(111) surface of silicon with every outermost atom terminated by a single hydrogen atom, etch step (*Si)3Si(NH2) + H2O(g) → (*Si)2Si(NH2)(OH) + *SiH (H2O breaking the Si-Si back bond), supercell cross-section 1.15 nm² by transition-state theory on rev-vdW-DF2//r2SCAN+rVV10 (remark: r2SCAN+rVV10 missed its lab check on barriers) -> base-10 logarithm of the reaction rate in s⁻¹ per unoccupied site, starting from the gaseous reactant at 1 Torr and 25 °C -25.3, base-10 logarithm of the reaction rate in s⁻¹ per unoccupied site, starting from the gaseous reactant at 1 Torr and 250 °C -13.8, base-10 logarithm of the reaction rate in s⁻¹ per unoccupied site, starting from the gaseous reactant at 1 Torr and 600 °C -7.5, base-10 logarithm of the first-order rate constant in s⁻¹ for reaction of the adsorbed reactant at 25 °C -19.7, base-10 logarithm of the first-order rate constant in s⁻¹ for reaction of the adsorbed reactant at 250 °C -6.7